DFT results

Calculations on a Sr substitutional on Ba in BaSi2 (barium disilicide) (P4_332, cubic) (1 in 16) with r2SCAN meta-GGA yield a calculated occupied-unoccupied gap of 0.158 eV.
With HISS, we obtain for the Ge1 Ir1 Y1 (010) surface (Pnma, orthorhombic) (6.4 Å film) a mean density of states in a window of roughly ±0.2 eV centred on EF of 0.386 states/eV per atom.